Mg<sub>4</sub>CuPdGe<sub>2</sub> (space group P-6m2) (+2% uniaxial strain along [1-100]) was studied in SCAN, where its D(E) averaged from about 0.2 eV below to about 0.2 eV above E<sub>F</sub> equals 0.337 states/eV per atom.